With PBEsol+D3(BJ), we obtain for As4 Br3 Cl1 Se4 (#8) (remark: doubtful: it includes the strain energy of another functional's geometry) a formation energy of -0.4 eV per atom.
With DFT-r2SCAN, we obtain for SrMgZnGa2 (I-4m2) (at 4 GPa) a change in volume of -6.544 %.
Calculations on Ca1 K2 O4 Pb1 (#10) with DFT-r2SCAN yield a formation energy of -1.9 eV per atom.
With N12, we obtain for Cu2 Ga1 Se4 Y1 (#121) a shear modulus (Hill average) of 12.29 GPa, a Young's modulus (Hill average) of 34.48 GPa, an elastic constant C11 of 75.58 GPa, an elastic constant C12 of 64.00 GPa and an elastic constant C13 of 50.33 GPa.
With HISS, we obtain for In2 Ir1 (#12) a density of states within about 0.2 eV of the Fermi level of 0.298 states/eV per atom.
Calculations on Ba3W2N6 (I4/mmm) with SevenNet-l3i5 (machine-learned potential) (remark: without LO-TO splitting) yield a highest zone-center phonon frequency of 844 cm⁻¹.
Calculations on Pb1 S1 Te3 Zn3 (#160) with DFT-PBEsol (remark: doubtful: the gap is so narrow that the bands may be crossed or inverted) yield a calculated smallest direct gap of 0.317 eV.
Calculations on CaIr2As2 (I4/mmm) with PET-MAD-S 1.6 (machine-learned potential) (remark: without LO-TO splitting) yield a highest zone-center phonon frequency of 259 cm⁻¹.
Calculations on Ca6 Hf1 O8 (#225) with DFT (LDA) yield a formation energy of -3.6 eV per atom.
With DFT-PBEsol, we obtain for H6 K2 Mg1 Zn1 (#225) a bulk modulus of 42 GPa.
With DFT-HSE06, we obtain for Mo1 Nb1 Si4 (#123) a calculated band gap of 0.0 eV.
With GAM, we obtain for Ge1 Mg2 N4 Si1 (#82) a lowest optical phonon at the zone centre (negative if imaginary) of 270.6 cm⁻¹, a mean electronic relative permittivity of 4.559, a long-wavelength refractive index (mean over directions) of 2.135 and a birefringence (extraordinary less ordinary index) of 0.075.
Calculations on Cr2 S6 Ta1 (#12) with DFT-HSE06 yield a net magnetic moment of 0.6 μB per atom.
Calculations on Ga5P3Sb2 (R3m) with DFT-r2SCAN (remark: without LO-TO splitting) yield a highest zone-center phonon frequency of 365 cm⁻¹.
With DFT-r2SCAN, we obtain for Al2 In1 La1 Pt2 (#164) a density of 9.555 g/cm³, a mean distance to the nearest neighbour of 2.733 Å, a lattice constant a of 4.409 Å, a lattice constant c of 7.204 Å and a mean distance from the In site to its 12 nearest neighbours of 2.912 Å.
With HISS, we obtain for Ge2 Si1 Sn5 (#8) a volume of 29 Å³ per atom.
Calculations on Li1 O6 Sc1 Sn2 (#146) (uniaxial strain ε = +2.4% along [0001]) with DFT-HSE06 (remark: without LO-TO splitting) yield a highest zone-center phonon frequency of 706 cm⁻¹.
Calculations on 2H-SiGe (3 GPa) with DFT (LDA) yield a volume of 20 Å³ per atom.
With CAM-B3LYP+SOC, we obtain for Al1 Ga3 P2 Sb2 (#160) a calculated smallest direct gap of 2.465 eV.
Calculations on Ba1 Mg3 N4 Sn1 (#8) with DFT-r2SCAN yield a calculated smallest direct gap of 1.727 eV.
With r²SCAN+D3(BJ), we obtain for At6 F3 La1 Y2 (#8) (remark: doubtful) a mean electron effective mass of 0.79 electron masses.
With DFT-PBEsol, we obtain for Bi1 Cu2 In1 (#59) a lowest optical phonon at the zone centre (negative if imaginary) of 37.29 cm⁻¹.
Calculations on ScAl2N3 (I-4m2) (-0.75% uniaxial strain along [100]) with DFT-PBEsol yield a calculated smallest direct gap of 2.331 eV.
As measured, unstrained Mg2 O4 Si1 (forsterite, Pnma) has an optical gap of 7.5 eV (single crystal, onset of absorption, possibly excitonic, band gap may be higher, optical transmission). Calculations on Mg2 O4 Si1 (#164) (+3.6% [11$\bar{2}$0] uniaxial strain, lateral dimensions fixed) with DFT-PBEsol yield a calculated band gap of 4.5 eV.